transition-state theory on optB88-vdW//r2SCAN+rVV10 predicts that the reaction Ru(chd)(CO)3 → Ru(chd)(CO)2* + CO (Ru(chd)(CO)3 = tricarbonyl(1,3-cyclohexadiene)ruthenium) at a full inhibitor layer of butylphosphonic acid (bound by BuPO3H2 + OH* → PC4H10O3* + H2O; 3.4 per nm²), less one molecule per cell, on a-SiO2 slab with 4.1 surface OH per nm² (1.45 nm² cell, gas at 10 Pa) (remark: not checked against measurements; from a constrained structure, not a true saddle; one patch of a glass that a learned potential made; the slab has a lower form; with estimated vibrations) has a log10 of the net rate per site in s⁻¹, ignoring competing reactions (150 °C) of -11.8, a log10 of the net rate per site in s⁻¹, ignoring competing reactions (250 °C) of -9.6 and a log10 of the net rate per site in s⁻¹, ignoring competing reactions (350 °C) of -8.1.